Calculated properties

Calculations on an antiparallel bilayer of GaS midway between AbbA BaaB and AbbA CbbC stacking (stacking listed bottom to top, anions in uppercase) with LDA (remark: not checked against measurements) yield an energy relative to AbbA BaaB stacking of 14.08 meV per unit cell and a vertical distance between the nearest atomic planes of adjacent layers of 3.158 angstrom.

Calculations on an antiparallel bilayer of InSe midway between AbbA BaaB and AbbA CbbC stacking (stacking listed bottom to top, anions in uppercase) with optB86b-vdW (remark: not checked against measurements; sensitive to the choice of valence shells) yield an energy relative to AbbA BaaB stacking of 15.84 meV per unit cell and a vertical distance between the nearest atomic planes of adjacent layers of 3.156 angstrom.

With optB86b-vdW, we obtain for a bilayer of GaSe-type In2SSe (Se-In-In-S from the bottom) on InSe in AbbA AccA stacking (atomic planes listed from the bottom, A/B/C for anions, layers strained to share one in-plane unit cell) (remark: not checked against measurements; sensitive to the choice of valence shells) an energy relative to AbbA BaaB stacking of 84.26 meV per unit cell and a vertical distance between the nearest atomic planes of adjacent layers of 3.746 angstrom.

Calculations on an antiparallel bilayer of GaSe-type AlTe on InSe in AbbA CbbC stacking (atomic planes listed from the bottom, A/B/C for anions, layers strained to share one in-plane unit cell) with r2SCAN+rVV10 (remark: not checked against measurements) yield an energy relative to AbbA BaaB stacking of 1.01 meV per unit cell, a vertical distance between the nearest atomic planes of adjacent layers of 3.327 angstrom, an electrostatic potential of the top vacuum region relative to the bottom one of 111.9 mV, an interlayer shear mode (SM) frequency for rigid layers of 13.0 1/cm, a rigid-layer breathing mode frequency of 22.3 1/cm and an interlayer electron transfer (bottom to top) of -2.76 ×10¹² cm⁻².

With r2SCAN+rVV10, we obtain for an antiparallel bilayer of GaSe with its upper layer shifted 7/12 of the cell's long diagonal from AbbA AccA stacking (sites lettered from the bottom, anions in capitals, AbbA BaaB is at 1/3) (remark: not checked against measurements) an energy relative to AbbA BaaB stacking of 9.58 meV per unit cell and a vertical distance between the nearest atomic planes of adjacent layers of 3.365 angstrom.